- In-substituted wurtzite GaN (8.33% cation-site substitution), (0001) film, equibiaxial strain +3%, one SQS realization (Ga44In4N48), single polarization domain: r²SCAN+rVV10 clamped-ion piezoelectric constant e33 -0.75 C/m², internal-strain part of the piezoelectric constant e33 1.97 C/m², clamped-ion elastic constant C33 404 GPa
- bulk brookite (Pbca) TiO2: r²SCAN+rVV10 (remark: not checked against measurements; these methods wrongly put other TiO2 phases below rutile) energy relative to the bulk rutile (P42/mnm) phase -15.8 meV per cation
- rutile TiO2 with 2 Al_Ti and 1 V_O per 16-f.u. cell, lowest arrangement found, (001) film clamped to the lattice of RuO2, space group Fmm2, the ideal rutile cell's axes a ≤ b: PBEsol on r²SCAN+rVV10 geometries (remark: not checked against measurements; the rutile cell can't hold a distortion that may lower it) mean Born effective charge of O along a -2.82 e, mean Born effective charge of O along b -2.82 e, mean Born effective charge of O along c -3.41 e
- aqueous cleavage of the Ga-N bond of Ga(OH)2(H2O)-NHGa(OH)2(H2O) (a cluster model of GaN) by NH2OH (by its O), 3 additional explicit water molecules, 1 M etchant, pathway in which the metal first binds the incoming group: ωB97M-V/SMD//B3LYP-D4 (remark: this method missed its lab check; includes the metal's uptake of water; the metal may hold too few waters; forms with a further bridge, which can be much lower, were left out) Gibbs energy of the reactant complex relative to the separated reactants (25 °C) -13.4 kJ/mol, Gibbs energy of the first transition state relative to the separated reactants (Ga-O forms, 25 °C) 28.3 kJ/mol, Gibbs energy of the intermediate relative to the separated reactants (with the bond whole and a new group other than water on the metal, 25 °C) -12.3 kJ/mol, Gibbs energy of the second transition state relative to the separated reactants (Ga-N breaks, 25 °C) 44.4 kJ/mol, Gibbs energy of the product complex relative to the separated reactants (25 °C) -26.8 kJ/mol
- Mo(110)-(2×1) with 0.5 ML of O in threefold hollow sites, C atom (in C9H17HfN2; bonded to H, 2 C and Hf; one of 5 alike) of reacted HfCp(NMe2)3 (split into C9H17HfN2 (on Mo and O) and C2H6N (on Mo)), adsorbed at a surface density of 0.89 × 10¹⁴ per cm²: PBEsol ΔSCF on r²SCAN+rVV10 geometries (remark: not checked against measurements; other products may be lower) core-level C 1s binding-energy shift (relative to C bonded to H, 2 C and Hf in gaseous HfCp(NMe2)3, after adding the adsorbate-free surface's work function) -0.02 eV
- reaction Rh(acac)3* → Rh(CH3C(O)CHC(CH2)O)(acac)2* + H* on Rh(111) precovered with 3.8 CO per nm², 1.57 nm² cell, acac: acetylacetonate: RPBE//rev-vdW-DF2 (remark: the barrier may be too high, as the path starts above the reactants' lowest state) energy of the transition state less that on the clean surface, both relative to the gas -0.26 eV
- amorphous In-Ga-Zn oxide (In:Ga:Zn = 3:1:2), O atom (bonded to 3 In at 2.12 to 2.23 Å), defect-free, quenched sample 7: r2SCAN (remark: such values missed their lab check; a learned potential made the glass) quadrupole coupling C_Q of ¹⁷O 2.16 MHz, field-gradient asymmetry η 0.64
- diamond(100)-(2×1), with one H on each dimer atom, band of the C-H stretch of CH bonded to three C (mixed with the motion of the slab's own bonds; 16 modes per cell), 1.0 nm² cell: rev-vdW-DF2 mean length of the stretching bonds 1.106 Å
- a 2-atom Ag cluster on monolayer 1T-HfS2, lowest heaped or upright form: r²SCAN+rVV10 shortest Ag-Ag distance within the cluster 2.57 Å, shortest distance to a surface S atom 2.70 Å, net Bader charge on the cluster 0.19 e, net Hirshfeld spin moment on the cluster 0.2 μB, adhesion energy against the free cluster frozen in this shape (positive if bound) 0.91 eV
- Hf2Si2O5N2 (amorphous), reaction Si-N + HF → Si-F + H-N of one molecule with one Si-N bond, at one 1.69 Å bond picked for a low transition state, with the attacked Si bonded to 3 O and 1 N, and the leaving N to 1 Si and 3 Hf at angles of 95°, 97° and 138° to the bond, before the molecule comes: r²SCAN+rVV10 (remark: a learned potential made the glass) Bader charge of the attacked Si 3.18 e, Bader charge of the leaving N -1.96 e
- 3C-silicon carbide (space group F-43m, #216), Re-for-Si substitution: r²SCAN with HSE06 band edges lowest stable charge 0.00 e
- α-quartz silica, F-for-O substitution complexed with a P-for-Si substitution, charge state +1, total spin 1/2, approximate point group C1: HSE06 (remark: this charge is never the stable one) net spin on all the F atoms 0.00 electrons, net spin on all the O atoms 0.42 electrons, net spin on all the P atoms 0.57 electrons, net spin on all the Si atoms 0.01 electrons
- near-interfacial V_O defect containing 2 added H atoms, a-HfO2 on a-InGaZn4O7, d_int = 1.0 Å (in a-HfO2, from interface #1): r2SCAN (remark: one site in one model; the defect moves or rebonds away from this site; a lower structure may be missing; the passivant doesn't stay bonded at the defect; its depth differs with its charge; not checked against measurements) passivation reaction energy (negative if exothermic) exchanging atoms with H2 molecules (Fermi level at mid-gap of amorphous InGaZn4O7) -2.48 eV
- 4-formula-unit perovskite SrTiO3 cell containing 1 Zn and 2 Nb in place of Ti atoms, zero-stress geometry in P1, lowest-energy atomic arrangement found, axes chosen so that apc ≤ bpc ≤ cpc: PBEsol (remark: not checked against measurements) lattice constant a 3.955 Å, lattice constant b 3.968 Å, lattice constant c 3.978 Å, volume per formula unit 62.41 Å³, mean bond angle at the anions that join octahedra 163.1 degrees, largest deviation of a cell angle from 90° 0.1 degrees
- gaseous CH3C(CH3)NCCH, p = 10 Pa, p(N2) = 100 Pa: unimolecular rate theory on ωB97M(2)//PBE0-D3(BJ) (remark: the same calculation in ωB97M-V missed its lab check on main-group rates; faster routes may be missing) log10 of an upper bound on the total one-step unimolecular decomposition rate in s⁻¹ (100 °C) -35.1, log10 of an upper bound on the total one-step unimolecular decomposition rate in s⁻¹ (200 °C) -24.1, log10 of an upper bound on the total one-step unimolecular decomposition rate in s⁻¹ (300 °C) -16.8, log10 of an upper bound on the total one-step unimolecular decomposition rate in s⁻¹ (400 °C) -11.6, temperature at which an upper bound on the total one-step unimolecular decomposition rate reaches 0.01 s⁻¹ 710 °C
- ferroelectric orthorhombic (Pca2_1) HfO2 with 3.12% uncompensated oxygen vacancies (per O site), single-domain (111)-oriented film, -2% biaxial strain, Hf32O62 supercell, axis 1 along the long axis, axis 3 along the polarization referenced to fluorite: r²SCAN+rVV10 (remark: not checked against measurements) elastic constant C11 450 GPa, elastic constant C22 417 GPa, elastic constant C33 371 GPa, elastic constant C23 137 GPa, elastic constant C13 139 GPa, elastic constant C12 188 GPa
- B3 aluminum arsenide, O-for-As substitution, charge +1, atom: Al with 1 O at 1.93 Å and 3 As at 2.45 to 2.52 Å, 1.9 Å from the defect: HSE06 ΔSCF on r²SCAN geometries (remark: such values missed their lab check, which had only other elements) core-level Al 2p binding-energy shift (relative to the perfect crystal) 1.22 eV
- melt-quenched amorphous InGaZnO4 (quench rate 3 K/ps), H atom (of a hydroxyl; nearest O at 1.001 and 1.71 Å; its O has Ga at 2.04 Å (which has 5 O), Zn at 2.16 Å (5 O), In at 2.18 Å (6 O)) at interstitial H (charge +1; as a hydroxyl; nearest metals Zn at 2.3 Å, Ga at 2.4 Å, Zn at 2.4 Å, In at 2.6 Å and Zn at 2.7 Å): HSE06 on r²SCAN geometries (remark: such values missed their lab check, which had only other elements; a learned potential made the glass) quadrupole coupling C_Q of ²H 0.191 MHz, field-gradient asymmetry η 0.03
- a shorted capacitor of wurtzite AlN (0001) between Mo(110) electrodes, 8 cation planes thick, bcc Mo strained to fit the film, abrupt single-domain model: PBEsol with a finer k-mesh on r²SCAN+rVV10 geometries (remark: the same calculation in r2SCAN+rVV10 missed its lab check; includes any change in the interface's bonding) change in the electron barrier on polarization switching (pointing away from the electrode minus toward it) -0.55 eV
- sublimation 1/2 Cu2(C12H30N5Si2)2(s) → CuC12H30N5Si2(g) (C12H30N5Si2 has SMILES CN(C)C(=N[Si](C)(C)C)N=C([N-][Si](C)(C)C)N(C)C), C2/c molecular crystal with 2 formula units in the primitive unit cell: PBE0-D4//rev-vdW-DF2 (remark: the same calculation in rev-vdW-DF2 missed its lab check on differences between like compounds) static sublimation energy (no vibrations) 216.3 kJ/mol, sublimation enthalpy at 298 K (estimated as the static energy minus 2RT) 211.3 kJ/mol
- PO_ads → O_ads + P_ads on the (10-15) surface of ruthenium: rev-vdW-DF2 O-P distance in the transition state (breaking bond) 2.25 Å, magnitude of the transition state's imaginary frequency (rigid slab) 197 cm-1, net Bader charge on the adsorbate in the transition state -0.77 e, zero-point correction to the forward barrier -0.03 eV
- polar o-phase (Pca21) HfO2 (111) film with 8 layers of metal ions and vacuum on both sides, polar axis: c, adsorbates: none: r²SCAN+rVV10 (remark: not checked against measurements) effective coordination number in cation layer 7 (counted from the polarization's positive face) 6.7, effective coordination number in cation layer 8 (counted from the polarization's positive face) 5.7
- F⁻ attack on a Si(OSiH3)2F-OSiH3 cluster representing SiO2 with Si–O bond rupture in aqueous medium, 3 added explicit waters, c(etchant) = 1 mol/L, along the associative path: DLPNO-CCSD(T)/CBS//B3LYP-D4 plus ωB97M-V/SMD solvation (remark: this method missed its lab check) Gibbs energy of the reactant complex relative to the separated reactants (25 °C) 28.0 kJ/mol, Gibbs energy of the first transition state relative to the separated reactants (Si-F forms, 25 °C) 41.8 kJ/mol, Gibbs energy of the first intermediate relative to the separated reactants (adduct, 25 °C) 9.0 kJ/mol, Gibbs energy of the second transition state relative to the separated reactants (Si-O forms, 25 °C) 45.7 kJ/mol, Gibbs energy of the second intermediate relative to the separated reactants (adduct, 25 °C) 48.8 kJ/mol, Gibbs energy of the third transition state relative to the separated reactants (3 H transfers, 25 °C) 100.3 kJ/mol
- gas-phase reaction MoOCl4 → MoCl4 + O: PBE0-D3(BJ) Mo-O distance to the leaving ligand in the reactant 1.633 Å, total Wiberg-Mayer bond order to the leaving ligand 2.02, relaxed force constant of the bond that breaks 952 N/m, Bader charge on the leaving ligand in the reactant -0.65 e, electronic dissociation energy to unrelaxed fragments 639 kJ/mol